Simulation summary

Task: estimate the DFT-LDA result for a substitutional La impurity at the Ca site (La_{Ca}) in As2CaTa (space group R-3m, No. 166) (1 in every 7 substituted).
Answer: density of states N(E) averaged over approximately EF ± 0.4 eV 0.465 states/eV per atom

Q: What does r²SCAN-L give for YRuGa5 (space group P4/mmm)?
A: The density of states N(E) averaged over approximately EF ± 0.4 eV is 0.340 states/eV per atom.

Task: estimate the HSE06 hybrid DFT result for a substitutional In impurity at the Al site (In_{Al}) (next to 2 Ni and 6 Ru) in Al7NiRu6 (space group R-3, No. 148) (1 in every 14 substituted).
Answer: density of states N(E) averaged over approximately EF ± 0.4 eV 0.395 states/eV per atom

Q: What does SOGGA11 give for MoNbO4 (space group I-4m2, No. 119)?
A: The density of states N(E) averaged over approximately EF ± 0.4 eV is 0.275 states/eV per atom.

Task: estimate the DFT-LDA result for a neutral Ti vacancy defect (Vac_{Ti}) (12-fold site) in Te4Ti5 (space group I4/m, No. 87) (27-atom host supercell).
Answer: density of states N(E) averaged over approximately EF ± 0.4 eV 0.931 states/eV per atom

Q: What does DFT (PBEsol) give for GaIn5Mg4 (space group P-1, No. 2)?
A: The density of states N(E) averaged over approximately EF ± 0.4 eV is 0.391 states/eV per atom.

Q: What does DFT (PBEsol) give for a neutral Pd vacancy defect (Va_{Pd}) (site 1 of 4) in BiPd9V2 (space group P4/mmm, No. 123) (24-atom host supercell)?
A: The density of states N(E) averaged over approximately EF ± 0.4 eV is 0.947 states/eV per atom, the spin polarization near the Fermi level is 48.14 %, the M_tot per cell is 4.497 μ_B and the maximum atom-resolved spin moment is 1.110 μ_B.

Task: estimate the SOGGA result for a neutral In-on-Mg antisite defect (In_{Mg}) in In3Mg3NiRh2 (space group P-62m, No. 189) (27-atom host supercell).
Answer: density of states N(E) averaged over approximately EF ± 0.4 eV 0.467 states/eV per atom

Task: estimate the r²SCAN+D3(BJ)-ATM result for CHfZr (space group P3m1, No. 156).
Answer: density of states N(E) averaged over approximately EF ± 0.4 eV 0.680 states/eV per atom

Task: estimate the optB88-vdW result for Mg3Pd2RuSn3 (space group P-62m, No. 189).
Answer: density of states N(E) averaged over approximately EF ± 0.4 eV 0.431 states/eV per atom

Q: What does DFT (PBEsol) give for a substitutional Ag impurity at the Mg site (Ag_{Mg}) (14-fold site) in Mg4Zn3 (space group P6/mmm, No. 191) (1 in every 24 substituted)?
A: The density of states N(E) averaged over approximately EF ± 0.4 eV is 0.321 states/eV per atom.

Q: What does vdW-DF2 give for Ir3Pt (space group C2/m, No. 12)?
A: The density of states N(E) averaged over approximately EF ± 0.4 eV is 1.114 states/eV per atom.